{"formula": "zinc-blende Si0.5Ge0.5", "case": "Vac_Si–P_Si pair, C1-like S = 1/2 center in charge state 0 in the ordered alloy", "xc": "DD-PBE0 on HSE06 geometries", "remark": "the ground state is unsure", "integrated spin density summed over all Ge sites [electrons]": 0.64, "integrated spin density summed over all P sites [electrons]": 0.00, "integrated spin density summed over all Si sites [electrons]": 0.36}